ordered Ta₀.₅Nb₀.₅As₀.₅P₀.₅ (Imm2); GGA-PBEsol (remark: doubtful); resistivity ρ at 300 K: 23.1 micro-ohm cm
PtSiGe (Pmn2₁); r2SCAN meta-GGA; density of states within about 0.2 eV of the Fermi energy: 0.343 states/eV per atom